First-principles data

formula; case; theory; remark; result
Ca-doped InP (F-43m, 3.1×10²⁰ cm⁻³, 1.56% of In sites substituted); periodic dopant array, charge state q = 0, cell fixed to the undoped r2SCAN+rVV10 lattice, no SOC; TASK on r2SCAN geometries; not checked against measurements; Fermi level below the valence band edge (undoped host with as many holes in jellium) 0.116 eV
Mg-doped AlP (F-43m, 3.8×10²⁰ cm⁻³, 1.56% of Al sites substituted); periodically repeated neutral dopants, lattice constants fixed at the undoped r2SCAN values, no SOC; LAK on r2SCAN geometries; not checked against measurements; "Fermi level below the valence band edge (undoped host with as many holes in rigid bands) 0.080 eV; density of states at the Fermi level (undoped host with as many holes in rigid bands) 7e+21 per eV per cm³"
P_Se-substituted γ-InSe (R3m) at an P fraction of 3.12% on the Se site, 5.3×10²⁰ cm⁻³; bulk vdW solid, neutral dopant array, 3-fold In-coordinated site in the lower half of the layer (z), undoped-host lattice parameters from r2SCAN+rVV10, site point group 3m, SOC off; TASK on r2SCAN+rVV10 geometries; "not checked against measurements; another form is close in energy, and other methods may prefer it"; Fermi level below the valence band edge (undoped host with as many holes in jellium) 0.324 eV
V-doped SiGe (F-43m, 7.3×10²⁰ cm⁻³, 3.12% of Si sites substituted); ordered-alloy model without spin-orbit coupling, periodic arrangement of neutral dopant atoms, undoped bulk r2SCAN cell dimensions; HSE06 on r2SCAN geometries; not checked against measurements; "Fermi level below the valence band edge 0.184 eV; Fermi level below the conduction band edge 1.342 eV"
InP (F-43m) with Hg on 3.12% of the In sites (6.1×10²⁰ cm⁻³); periodic array of neutral dopants, at the undoped r2SCAN+rVV10 lattice, no spin-orbit coupling; LAK on r2SCAN geometries; not checked against measurements; "Fermi level below the valence band edge (undoped host with as many holes in rigid bands) 0.166 eV; density of states at the Fermi level (undoped host with as many holes in rigid bands) 5.7e+21 per eV per cm³"
Cd_In-substituted γ-InSe (R3m) at an Cd fraction of 3.12% on the In site, 5.3×10²⁰ cm⁻³; 3D bulk layered phase, charge-neutral ordered dopants, site bonded to 3 Se and 1 In, lower half of its layer along z, undoped r2SCAN+rVV10 cell, 3m dopant site, no spin-orbit; r2SCAN on r2SCAN+rVV10 geometries; "not checked against measurements; another form is close in energy, and other methods may prefer it"; "Fermi level below the valence band edge 0.291 eV; Fermi level below the conduction band edge 1.082 eV"
Na-doped ZnTe (F-43m, 5.6×10²⁰ cm⁻³, 3.12% of Zn sites substituted); periodic dopant array, charge state q = 0, cell fixed to the undoped r2SCAN+rVV10 lattice, no SOC; LAK on r2SCAN geometries; not checked against measurements; Fermi level below the valence band edge (undoped host with as many holes in jellium) 0.161 eV
GaP (F-43m) with Si on 3.12% of the P sites (7.7×10²⁰ cm⁻³); periodic array of neutral dopants, at the undoped r2SCAN lattice, no spin-orbit coupling; TASK on r2SCAN geometries; not checked against measurements; "Fermi level below the valence band edge (undoped host with as many holes in rigid bands) 0.229 eV; density of states at the Fermi level (undoped host with as many holes in rigid bands) 5.2e+21 per eV per cm³"
GaP (F-43m) with Mg on 1.56% of the Ga sites (3.9×10²⁰ cm⁻³); periodic array of neutral dopants, at the undoped r2SCAN lattice, no spin-orbit coupling; r2SCAN; not checked against measurements; Fermi level below the valence band edge (undoped host with as many holes in jellium) 0.137 eV
Si3Ge (P-4m2) doped with thallium to 3.8×10²⁰ cm⁻³ (3.12% of the germanium sites); ordered-alloy model without spin-orbit coupling, periodic arrangement of neutral dopant atoms, undoped bulk r2SCAN cell dimensions; TASK on r2SCAN geometries; not checked against measurements; "Fermi level below the valence band edge (undoped host with as many holes in rigid bands) 0.209 eV; density of states at the Fermi level (undoped host with as many holes in rigid bands) 3e+21 per eV per cm³"